First-principles data

compound, symmetry, case, theory, computed largest gap near E_F [eV], computed HOMO-LUMO gap [eV]
Cd3Zn2S2Te3, Cm, "neutral point defect V_S (next to 3 Cd and 1 Zn), simulation box of 30 atoms", mBEEF, 0.799, 0.799
La2PtN2, I4/mmm, "point defect As_N, on 1 of 10 sublattice sites", HSE12, 0.208, 0.208
Cs2Ag2HfSe4, C222, -, r2SCAN-L, 2.111, 2.111
HgGa4As4Se, R3m, "point defect S_Se, on 1 of 4 sublattice sites", HSE06, 1.016, 1.016